{"compound": "Sr2AuO2Br", "space_group": "R-3m, #166", "method": "BEEF-vdW", "second-order elastic constant C33 [GPa]": 75.62, "second-order elastic constant C44 [GPa]": 12.84, "VRH Poisson's ratio": 0.329, "aggregate compressional wave velocity VP [km s⁻¹]": 3.489, "polycrystalline transverse sound velocity [km s⁻¹]": 1.760, "Debye temperature (elastic) [K]": 202.4}